DFT results

transition-state theory on optB88-vdW//r2SCAN+rVV10 (no better than guessing on published processes) gives the initial uptake of bis(ethylbenzene)molybdenum after the inhibitor ethanol (100 Pa; a layer with a one-molecule gap in each cell wherever it stays) on pair of bare Mo(110) and, as its reference, amorphous SiO₂ with 4.1 OH/nm² (precursor at 10 Pa) (remark: r2SCAN+rVV10 missed its lab check on sticking probabilities; first steps on ideal surfaces, not a film's selectivity; one patch of a glass that a learned potential made; the limits are for a further step that takes 1 s or no time; the slab has a lower form; this approach missed its lab check on selectivity; uptake on Mo(110) is rough; uptake on SiO2 is rough) a lower limit of log10 of the uptake rate on Mo(110) over that on SiO2 (150 °C) of -7.0, a lower limit of log10 of the uptake rate on Mo(110) over that on SiO2 (250 °C) of -4.9, a lower limit of log10 of the uptake rate on Mo(110) over that on SiO2 (350 °C) of -4.1, a upper limit of log10 of the uptake rate on Mo(110) over that on SiO2 (150 °C) of -3.9, a upper limit of log10 of the uptake rate on Mo(110) over that on SiO2 (250 °C) of -0.6 and a upper limit of log10 of the uptake rate on Mo(110) over that on SiO2 (350 °C) of 1.7.